{"formula": "TlO3Cl", "sg": "R3m, No. 160", "case": "(11-20) facet, 11.9 Å film", "xc": "DFT-LDA", "surface energy [J m⁻²]": 0.33}
{"formula": "Cd2SeTe", "sg": "P4/nmm", "case": "(100) surface, 6.3 Å film", "xc": "DFT (PBEsol)", "surface energy [J m⁻²]": 0.55}
{"formula": "TiGeO4", "sg": "C2/m, No. 12", "case": "(110) facet, 10.5 Å film", "xc": "MACE-MPA-0 (machine-learned potential)", "surface energy [J m⁻²]": 0.57}
{"formula": "BeZnTe2", "sg": "P3m1, No. 156", "case": "(11-20) facet, 10.3 Å film", "xc": "PBEsol+D3(BJ)", "remark": "doubtful: it includes the strain energy of another functional's geometry", "surface energy [J m⁻²]": 0.58}
{"formula": "CaScSe2", "sg": "P4/mmm, No. 123", "case": "(110) facet, 14.0 Å film", "xc": "DFT (PBEsol)", "surface energy [J m⁻²]": 0.44}
{"formula": "RhAuCuZn", "sg": "F-43m, No. 216", "case": "(110) facet, 8.5 Å film", "xc": "PET-OMAD-S (machine-learned potential)", "surface energy [J m⁻²]": 1.48}
{"formula": "KGeTe3", "sg": "P-1, No. 2", "case": "(001) facet, 19.6 Å film", "xc": "DFT (PBEsol)", "surface energy [J m⁻²]": 0.25}
{"formula": "Mg5Bi", "sg": "P-62m", "case": "(10-10) surface, 14.4 Å film", "xc": "rMS-RPBEl", "remark": "doubtful: it includes the strain energy of another functional's geometry", "surface energy [J m⁻²]": 0.70}